CsGaH4 [Pnma], neutral Cs self-interstitial (Cs_i), 48-atom cell, from the pure elements by r2SCAN+D4 (remark: doubtful: it includes the strain energy of another functional's geometry) → formation energy E_f 1.65 eV
Mn2AlSi [P4/mmm], neutral Mn vacancy, 32-atom cell by r2SCAN+rVV10 (remark: doubtful: the cells may be in different spin or electronic states, so their differences needn't come from the stated change) → net spin magnetization integrated over the cell 23.51 μ_B, maximum site-projected spin moment 2.881 μ_B
Zr2GaSb3 [P-4m2], Sn atom occupying a Ga lattice site (Sn_Ga), 1 in 4 by r²SCAN → substitution energy E_sub 0.43 eV
Zr8CN7 [P4/mmm], neutral vacant N site (Va_N) (site 4 of 4), 32-atom cell by r²SCAN → electronic density of states near the Fermi level (within about 0.4 eV) 0.314 states/eV per atom
Be12Au [I4/mmm], Ag atom occupying an Au lattice site (Ag_Au), 1 in 4 by r2SCAN-L → electronic density of states near the Fermi level (within about 0.4 eV) 0.245 states/eV per atom
Ir2Rh [P-3m1] by HSE06 → electronic density of states near the Fermi level (within about 0.2 eV) 0.751 states/eV per atom, average Fermi velocity 7.837 10⁵ m/s
Zr2TiO6 [P42/mnm] by HISS+SOC → theoretical bandgap energy 5.02 eV
MgZrCo [Cmcm], neutral vacant Zr site (Va_Zr), 36-atom cell, from the pure elements by r²SCAN (remark: doubtful: it includes the strain energy of another functional's geometry) → formation energy E_f 3.45 eV
Cr2Ti3NbN6 [P3m1] by r²SCAN → unit cell dimension a 3.001 angstrom, unit-cell parameter c 14.65 angstrom
(11-20) ordered Cd0.8Zn0.2O surface [R3m], 3.5 Å film by HSE06 → CBM depth below vacuum 3.69 eV
(110) HfPdCuIn surface [F-43m], 13.6 Å film by TM (remark: doubtful: it includes the strain energy of another functional's geometry) → specific surface energy 1.92 J/m^2
ZrRhAg2 [I4/mmm] by GGA-PBEsol → electronic density of states near the Fermi level (within about 0.2 eV) 0.267 states/eV per atom, average Fermi velocity 6.168 10⁵ m/s, G_H 58.83 GPa, isotropic Young's modulus in the Voigt–Reuss–Hill (VRH) scheme 157.5 GPa, c11 227.4 GPa, c12 178.0 GPa
Ag2GeTe3 [Cc], Nb substituting for Ge, 1 in 6 by LDA (remark: doubtful: it includes the strain energy of another functional's geometry) → substitution energy E_sub 0.31 eV
(10-11) PtAg surface [P-3m1], 9.3 Å film by r²SCAN → electronic density of states near the Fermi level (within about 0.2 eV) 0.763 states/eV per atom
La2ZrRh4Sb3 [P-4m2], neutral Sb interstitial, 30-atom cell by HSE06 → electronic density of states near the Fermi level (within about 0.4 eV) 0.471 states/eV per atom
(11-20) Y3ScC2Se2 surface [P3m1], 7.3 Å film by HISS → CBM depth below vacuum 2.19 eV
(001) orthorhombic GdVO3 surface, 10.5 Å film by GGA-PBEsol (remark: not the ground state) → mean distance to the closest neighbouring atom 2.014 angstrom, slab thickness between the outermost nuclei 9.580 angstrom, shortest interatomic distance d_min 1.887 angstrom
AlSBr [C2/m], Cd atom occupying an Al lattice site (Cd_Al), 1 in 12 by SCAN+rVV10 → net spin magnetization integrated over the cell 1.001 μ_B, maximum site-projected spin moment 0.432 μ_B
(010) LaCu2F6 surface [C2/m], 6.1 Å film by HSE06 → maximum site-projected spin moment 0.838 μ_B
HfWRuC [P-6m2], neutral C self-interstitial (C_i), 32-atom cell by TASK → electronic density of states near the Fermi level (within about 0.4 eV) 0.458 states/eV per atom
Ni4Zn3Ge [Fmmm] by GGA-PBEsol → reflectance (589 nm) 53.39 %, n at 589 nm 1.993, optical constant k at λ = 589 nm 2.854, n at 193 nm 1.672, optical constant k at λ = 193 nm 2.339
Ti2SiAsTe2, neutral vacant Si site (Va_Si) in a sheet, 24-atom cell by LDA → work function Φ 4.80 eV
(100) Ca2MgSbBi surface [Cmc21], 9.4 Å film by N12-SX → theoretical direct gap E_g,dir 0.758 eV
Sr3Ag2Zn2P4 [P-3m1] by r2SCAN+D3(BJ) → electronic density of states near the Fermi level (within about 0.4 eV) 0.067 states/eV per atom